crystal & space group & system & method & remark & result & experiment \\
\hline
CdZnMg$_4$S$_6$ & C2/m, No. 12 & at 15 GPa & r2SCAN & without LO-TO splitting & highest Γ-point phonon frequency 438 cm⁻¹ & - \\
Sr2Hf2ZrO8 & C2/m & - & EV93 & - & harmonic average of the effective mass of holes over crystal directions 2.629 mₑ & - \\
PdNi2Sn4 & R-3m & - & r2SCAN & without LO-TO splitting & highest Γ-point phonon frequency 213 cm⁻¹ & - \\
HfZrTi2Ni4Ge4 & Pm & - & vdW-DF3-opt2 & - & V/N 15.7 Å^3/atom & - \\
CrB & Cmcm & - & HSE06 & - & formation energy per atom -0.03 eV atom⁻¹ & formation enthalpy -75.3 kJ/mol (298.15 K) \\
In$_2$Cu$_2$Co$_2$TiZr & P$\bar{4}$m2, No. 115 & -1.6% biaxial strain in the (110) plane & PBEsol & - & V/N 14.6 Å^3/atom & - \\
ordered NbGa$_{0.5}$Al$_{1.5}$ & R$\bar{3}$m, No. 166 & - & MACE-MPA-0 (machine-learned potential) & - & V/N 16.0 Å^3/atom & - \\
NbLaCa$_2$O$_6$ & I4/m, No. 87 & - & r2SCAN+rVV10 & - & formation energy per atom -3.21 eV atom⁻¹ & - \\
BaCaAg2As2 & P-3m1 & +1% biaxial strain in the (11-20) plane & PBEsol & - & minimum optical phonon frequency ω$_{min}$ at the Γ point (imaginary modes negative) 32.01 cm⁻¹ & - \\
CsCl-type FeSi & - & +2% biaxial strain in the (110) plane & r2SCAN & - & minimum optical phonon frequency ω$_{min}$ at the Γ point (imaginary modes negative) 275.8 cm⁻¹ & - \\
Pd$_5$Ge & C2/m, No. 12 & on the lattice of Cu5Ge & BLYP & - & electronic density of states near the Fermi level (within about 0.2 eV) 0.717 states/eV per atom & - \\
Sc$_2$Y$_5$LaO$_{12}$ & P1, No. 1 & - & r2SCAN & - & V/N 14.5 Å^3/atom & - \\